| compound | space group | system | functional | remark | result |
|---|---|---|---|---|---|
| LiB2C5N | Pnma | - | r2SCAN+rVV10, harmonic | - | lowest optical phonon at Γ (negative if imaginary) by r2SCAN 39 cm⁻¹; highest phonon at Γ without the LO shift by r2SCAN 1541 cm⁻¹; lowest phonon among the waves that double the cell (negative if imaginary) by r2SCAN 24 cm⁻¹; most imaginary phonon (negative, or 0 if there is none) by r2SCAN 0 cm⁻¹; top of the phonon spectrum by r2SCAN 1559 cm⁻¹; mean phonon frequency by r2SCAN 803 cm⁻¹ |
| SrSc2IrO6 | Pnma | - | r2SCAN meta-GGA | - | formation energy -2.8 eV per atom |
| CrRu3O8 | Cmmm | - | r2SCAN meta-GGA | - | magnetic moment 0.0 μB per atom |
| Mn4OsIr2Ga | Pmm2 | - | r2SCAN meta-GGA | - | shear modulus 87 GPa; Young's modulus 226 GPa |
| Cu2GeO4 | C2/m | - | r2SCAN+U | - | volume 11 Å³ per atom |
| SrMg3In | P6_3mc | - | r2SCAN meta-GGA | - | formation energy -0.2 eV per atom |
| spinel zinc thiochromite | Fd-3m | (310) face | r2SCAN meta-GGA | may be polar | surface energy 1.0 J/m² |
| PbFCl-type PrOCl | P4/nmm | - | HSE06 hybrid DFT | 4f levels left out | calculated least direct gap 5.92 eV |
| SrSc2O2 | P4/mmm | - | r2SCAN meta-GGA | - | density 3.13 g/cm³; energy above competing phases 167 meV/atom; cohesive energy 5.51 eV/atom; states at Fermi level 0.33 per eV per atom |
| ZrTiVMn3 | P4mm | - | PBEsol+DMFT at 600 K with a fixed double counting, paramagnetic | - | paramagnet's gap by DMFT 0.0 eV; mass enhancement by DMFT 2.48; electronic heat capacity coefficient γ by DMFT, per formula unit 47.0 mJ/(mol K²); largest instantaneous local moment along one axis by DMFT 2.80 μB; paramagnet's largest lasting local moment along one axis by DMFT 2.10 μB |
| Ti2SeS2 | C2/c | - | r2SCAN+rVV10 | the magnetic order is undecided | magnetic moment 0.1 μB per atom |
| MnTc3O8 | C2/m | (023) face | r2SCAN meta-GGA | - | surface energy 1.5 J/m² |
| Y2MoN4 | Pnma | - | the learned potential PET-MAD, at its own relaxed structure and not DFT's | - | volume in a learned potential, at its own relaxed structure 15.38 Å³ per atom; formation energy in a learned potential, at its own relaxed structures -1.448 eV per atom; energy above rivals in a learned potential, at its own relaxed structures -93 meV per atom |
| MgTi4Mn2 | R-3m | (02-27) face | r2SCAN meta-GGA | - | work function 3.4 eV |
| NaInSnO4 | P4_122 | - | HSE06 hybrid DFT | - | calculated least direct gap 3.57 eV; calculated band gap with spin-orbit coupling 3.57 eV; density 5.58 g/cm³; energy above competing phases 5 meV/atom |
| Ag2VCO2F6 | P-1 | (001) face | r2SCAN meta-GGA | - | ionization energy 6.2 eV |
| MnGeSi2N5 | P2_1/c | - | r2SCAN meta-GGA | - | density 4.17 g/cm³; cohesive energy 5.28 eV/atom |
| Ca4PdO6 | R-3c | - | r2SCAN meta-GGA | - | formation energy -2.5 eV per atom |
| Fe2Pd3CuAl6 | P-3m1 | (11-20) face | DFT (PBEsol) | - | surface energy 1.7 J/m² |
| zirconium nitride | P6_3/mmc | (11-24) face | DFT (PBEsol) | - | surface energy 2.1 J/m² |
| ThVO4 | I4_1/amd | - | HSE06 hybrid DFT | - | magnetic moment 0.0 μB per atom |
| AgNbN2 | R-3m | - | r2SCAN meta-GGA | - | bulk modulus 185 GPa |
| ZnB4Sb3 | P1 | - | r2SCAN+rVV10 | - | volume 18 Å³ per atom |
| Cs4(CN)Cl3 | Aem2 | - | diffusion Monte Carlo on cohesion (with LDA's fixed nodes) | - | cohesive energy by diffusion Monte Carlo 3.83 eV per atom |